{"formula": "α-cristobalite SiO2(101) with 4.9 single silanols per nm²", "case": "band of the antisymmetric C-H stretch of CH3 bonded to N (the higher in wavenumber of 2 such; 5 modes per cell) at the reacting site after the step O-SiMe3* + Sn(NMe2)4 → O-Sn(NMe2)3* + SiMe3(NMe2) (earlier: SiMe3(NMe2) binds at O-H and loses NMe2 as HNMe2), 1.6 nm² cell", "xc": "DFT (PBEsol)", "remark": "not checked against measurements; the product may have lower forms", "IR intensity per cell from the dynamic dipole normal to the surface [km/mol]": 8.8}